Simulation summary

We ran rev-vdW-DF2 on the band of the rock of CH3 bonded to Mg and Si (mixed with the rock of CH3 bonded to Si; the higher in wavenumber of 2 such; one mode per cell) at the reacting site after the step SiMe3(NMe2) → SiMe3* + NMe2* on bare MgO(100) (A_cell = 1.4 nm²) (remark: such values missed their lab check in r2SCAN+rVV10; the product may have lower forms) and found that its ν̃_harm is 837 cm^-1.